At the transition-state theory on optB88-vdW//r2SCAN+rVV10 level, HfCl4 adsorbed on a full inhibitor layer of trimethoxy(propyl)silane (bound by Si(nPr)(OMe)3 → SiC5H13O2* + CH3O*; 1.7 per nm²) on bare TiN(100) (1.78 nm² cell) (remark: not checked against measurements; its electronic state is in doubt; with estimated vibrations) shows a Arrhenius activation energy of molecular desorption (250 °C) of 0.54 eV, a log10 of the rate constant of molecular desorption in s⁻¹ (150 °C) of 10.0, a log10 of the rate constant of molecular desorption in s⁻¹ (250 °C) of 11.3 and a log10 of the rate constant of molecular desorption in s⁻¹ (350 °C) of 12.1.

At the HSE06 (partly with r2SCAN force constants) + T-matrix and Boltzmann transport level, Ga on In's site in bixbyite In2O3 (Ia-3) (S6-symmetric In site, charge +2, no free-carrier scattering, 1e20 defects/cm³) (remark: the same calculation in r2SCAN missed its lab check on dopants that give free carriers; the defect's scattering is probably a little low; rough, as an atom is too loosely held to be harmonic) shows a lattice thermal conductivity at 300 K (with only the defect's force-constant change) of 9.08 W/(m K).

According to DFT-r2SCAN, a Zn atom (bonded to 4 O; 2.38 Å from the defect) at an O vacancy holding two H (charge +2; as one H on metal and a hydroxyl; the missing O was bonded to 1 In and 2 Ga; nearest metals Ga at 1.7 Å, In at 2.2 Å, Ga at 2.5 Å, Zn at 3.0 Å and Ga at 3.5 Å) in a-InGaZnO₄ (low density, 5.53 g/cc) (remark: not checked against measurements; a learned potential made the glass; without the cell's charged background, about 0.2 eV higher per unit of positive charge; with the core hole its sign may differ) has an initial-state Zn 1s binding-energy shift (relative to its element's mean in the defect-free film) of 0.32 eV and an initial-state Zn 1s binding-energy shift (relative to the same atom without the defect) of 0.59 eV.

At the DFT-r2SCAN level, polar orthorhombic (Pca21) ZrO2 with Sr on 6.25% of the cation sites and compensating vacancies on 3.12% of the O sites, with the dopants filling adjacent cation planes in turn, normal to the polar phase's b axis (stress-free, Zr30Sr2O62 cell, uniform polarization reversal with oxygen crossing the cation planes, through Pbcm) (remark: not checked against measurements) shows a switching barrier of 172.0 meV per formula unit, an energy of the reversed state relative to the start, with the dopants left in place of 0.0 meV per formula unit and a spontaneous polarization (half the charge switched along c) of 64.6 μC/cm².